DFT results

When ordered SnS0.5Se1.5 (#2) is calculated with r2SCAN+D3(BJ) (remark: doubtful), the mean electron mass is 0.35 m_e.
We ran r2SCAN on Ti2Si5C7 (#160) ((0001)-plane biaxial strain: -2.25%) and found that its mean electron mass is 0.55 m_e.
We ran HSE06 on BeO (#136) ((100)-plane biaxial strain: +1%) and found that its mean electron mass is 0.57 m_e.
When Tl2SnF6 (#225) is calculated with PBEsol, the mean electron mass is 0.66 m_e.
When RbKLiAs (P21/m) is calculated with PBEsol, the mean electron mass is 0.15 m_e.
We ran HSE06+D3(BJ) on Si2HCl5 (#14) (pressurized to 1 GPa) and found that its mean electron mass is 1.94 m_e.
When Li2CdSiS2Se2 (#9) ((001) biaxial strain, ε∥ = +1.5%, ε⊥ = 0) is calculated with PBEsol, the mean electron mass is 0.22 m_e.
When C10F4N4S4 (#14) is calculated with r2SCAN, the mean electron mass is 4.75 m_e.
We ran HSEsol on LiLa2FeO6 (#148) ((11-20)-plane biaxial strain: -1%) (remark: not the ground state; doubtful) and found that its mean electron mass is 1.49 m_e.
When Ca4TiN4 (#2) (uniaxial ε_[001] = -3%, ε⊥ = 0) is calculated with r2SCAN, the mean electron mass is 0.55 m_e.
When AgAuN2O6 (#3) (pressurized to 4 GPa) is calculated with PBEsol, the mean electron mass is 1.59 m_e.
We ran HSE06+D3 on β-oxygen (O) and found that its mean electron mass is 2.61 m_e.
Experiment gives PbTe (Fm-3m) an electron mass of 0.22 m_e (300 K). When zinc blende PbTe is calculated with LDA (remark: doubtful: the gap is so narrow that the bands may be inverted), the mean electron mass is 0.45 m_e.
We ran rMS-RPBEl on PbAs2O6 (#162) and found that its mean electron mass is 0.35 m_e.
We ran HSE06+D3(BJ) on Cl (#12) and found that its mean electron mass is 0.85 m_e.
When HfPtSSe3 (#8) is calculated with LMBJ, the mean electron mass is 0.54 m_e.